Calculated properties

[HSE06] monoclinic TiMo₂NbC₂ (Pm, No. 6): computed band gap = 0.00 eV
[PBEsol] Fr2NbOF5 (I4mm): shear modulus (Hill average) = 4.73 GPa, Young's modulus (Hill average) = 12.76 GPa, elastic constant C11 = 20.59 GPa, elastic constant C12 = 11.68 GPa, elastic constant C13 = 10.54 GPa
[HSE06+D3] cubic strontium dichloride, uniaxial strain ∥ [110]: -2.4%, transverse dimensions constant: computed band gap = 6.71 eV [experimental value: unstrained SrCl2 (Fm-3m): band gap = 7.5 eV]
[rev-vdW-DF2] tetragonal HfZrSn₂Te₈ (I-4m2, No. 119): formation energy = -0.22 eV/atom